Calculated properties

H/Si(110) (H-capped everywhere but the reacting site), band of the Si-H stretch of SiH bonded to three Si (one mode per cell) at the reacting site after the step Si2H6(g) → Si2H5* + H* (at two bonded surface atoms (bare Si and bare Si)), lateral cell size 1.3 nm²
functional: DFT-PBEsol
remark: the product may have lower forms
harmonic vibrational wavenumber ν̃: 2078 cm^-1

amorphous SiO2 with a surface OH density of 4.1 nm⁻², gain peak (mostly the O-H stretch of weakly hydrogen-bonded OH bonded to Si; the lower in wavenumber of 2 such) in the infrared difference spectrum (after less before, reacting groups only, field normal to the surface, 20 cm-1 line width) of the step O-H* + HfCl4 → O-HfCl3* + HCl, lateral cell size 1.5 nm²
functional: r²SCAN+rVV10
remark: such values missed their lab check in r2SCAN+rVV10; one small patch, and a learned potential made the glass; the product may have lower forms
harmonic vibrational wavenumber ν̃: 3721 cm^-1

β-phase Si3N4 (0001) surface with areal densities of 6.0 NH2/nm² and 6.0 NH/nm², band of the C-H stretch of CH3 bonded to O (mixed with the antisymmetric C-H stretch of CH3 bonded to O; one mode per cell) at the reacting site after the step N-H* + Hf(OMe)4 → N-Hf(OMe)3* + MeOH, lateral cell size 1.5 nm²
functional: r²SCAN+rVV10
remark: such values missed their lab check in r2SCAN+rVV10; the product may have lower forms
harmonic vibrational wavenumber ν̃: 2979 cm^-1
anharmonic wavenumber estimated from a Morse potential: 2843 cm^-1
harmonic freq. (deuterated, H → D): 2206 cm^-1